Calculated properties

- FeOCl (space group P2/c), -1% uniaxial deformation along [100]: HSE03 magnetization M 0.00 Bohr magnetons per atom
- 2H-VSe2 (space group P63/mmc), at the lattice parameters of TaSe2: LDA magnetization M 0.27 Bohr magnetons per atom
- VCoSr2O6 (space group P4/mmm): PBEsol+U magnetization M 0.20 Bohr magnetons per atom
- Zn8AgV3 (space group P4/mmm): LDA magnetization M 0.09 Bohr magnetons per atom
- Co4CdO5 (space group I-4m2): r2SCAN magnetization M 1.20 Bohr magnetons per atom
- Ni5Sc (space group P6/mmm), -2.4% strain along [0001], no Poisson relaxation: PBE magnetization M 0.25 Bohr magnetons per atom
- Pt3FeNb2 (space group R-3m): LDA (remark: not the ground state) magnetization M 0.38 Bohr magnetons per atom
- MnNaAsO4 (space group Pnma): PBEsol+U (remark: not the ground state) magnetization M 0.71 Bohr magnetons per atom
- VTiO4 (space group Cmmm), +4.5% uniaxial deformation along [001]: PBE magnetization M 0.17 Bohr magnetons per atom
- Mo2RhCoAl4 (space group R-3m), at 12 GPa: PBE (remark: doubtful) magnetization M 0.33 Bohr magnetons per atom
- Li3SbNi2O6 (space group C2/c): PBEsol+U magnetization M 0.33 Bohr magnetons per atom
- GdLaB12 (space group Fm-3m), +1% uniaxial deformation along [110]: PBEsol magnetization M 0.48 Bohr magnetons per atom